Simulation summary

DFT-r2SCAN run on M-type LuTaO4 [C2/c] finished: calculated Eg^dir = 4.686 eV
AM05 run on LaOs₄As₁₂ [Im3̄] finished: near-Fermi-level density of states (DOS, window half-width ≈ 0.4 eV) = 0.304 states/eV per atom
DFT-PBEsol run on MnFePd₃Ni₃ [Pmm2], +2.4% uniaxial strain along [001] finished: total magnetic moment per atom = 1.19 μ_B/atom
DFT (LDA) run on PbSn₄S₅ [I4/mmm] finished: cell volume per atom = 23.8 A^3/atom
DFT-PBEsol run on PbSiGe₂ [R3m] finished: near-Fermi-level density of states (DOS, window half-width ≈ 0.2 eV) = 0.138 states/eV per atom
DFT-PBEsol run on titanium(II) selenide [P6₃/mmc], +2.4% biaxial strain in the (0001) plane (remark: without LO-TO splitting) finished: top zone-centre optical mode = 267 1/cm
DFT-r2SCAN run on ordered Sn₀.₅Ge₀.₅Se [R3̄m], +1.2% uniaxial strain along [11-20] finished: strain energy per atom = 0.834 meV per atom, uniaxial normal stress (compression negative) = 0.903 GPa
PBE+D3(BJ) run on ReSTe [R3m], at 1.5 GPa finished: (V − V0)/V0 = -2.408 %
DFT-PBEsol run on ZrVN₂ [P4/mmm], on the lattice of ZrTiN2 finished: near-Fermi-level density of states (DOS, window half-width ≈ 0.2 eV) = 0.783 states/eV per atom, mean Fermi speed = 3.484 10⁵ m/s, spin polarisation near the Fermi level = 48.89 %, largest on-site spin moment = 1.205 Bohr magnetons
DFT-PBE run on ordered Ga₀.₅Al₀.₅P₀.₈₇₅Sb₀.₁₂₅ [Pm] (remark: doubtful) finished: electron effective mass m* = 0.32 m₀
DFT-PBEsol run on ordered Ba₀.₅Ca₀.₅WO₄ [I4̄], -1.5% biaxial strain in the (001) plane finished: cell volume per atom = 14.5 A^3/atom
DFT-PBEsol run on Mo5Ag2 [Fmmm] finished: heat of formation = 0.28 eV/atom